DFT results

| Crystal | Symmetry | Case | Method | Specific surface energy [J m⁻²] |
|---|---|---|---|---|
| LaTaO4 | C2/c | (110) surface, ending in LaO over O | DFT-r2SCAN | 1.06 |